Computed values

Q: What does BLYP give for Pb₄Rh₃Co₃Ba₂ (P6/mmm, hexagonal) (1/1 superlattice) (remark: doubtful)?
A: The DOS within ~0.4 eV of EF is 1.009 states/eV per atom and the maximum local spin moment is 0.000 Bohr magnetons.

Task: estimate the SOGGA result for Nb2SeS (Pmm2) (3 + 3 superlattice).
Answer: DOS within ~0.4 eV of EF 0.611 states/eV per atom

Q: What does vdW-DF2 give for V₄TaZr (F4̄3m, cubic) (1/1 superlattice)?
A: The DOS within ~0.4 eV of EF is 1.744 states/eV per atom, the Hill shear modulus is 16.72 GPa, the Young's modulus (Voigt–Reuss–Hill average) is 48.40 GPa, the highest Gamma-point phonon wavenumber of the calculated cell is 297.8 1/cm, the Hill-averaged Poisson ratio is 0.448 and the longitudinal wave speed cL in a polycrystal is 4.727 km s⁻¹.

Task: estimate the PBEsol+SOC result for LaYN2 (P4/mmm) (1 + 1 superlattice).
Answer: DOS within ~0.4 eV of EF 0.184 states/eV per atom